Simulation summary

PBEsol run on CsRbCuAuCl6 (I-4m2, no. 119) finished: energy of mixing from Cs2CuAuCl6 and Rb2CuAuCl6 in the I4/mmm structure = 0.916 meV/atom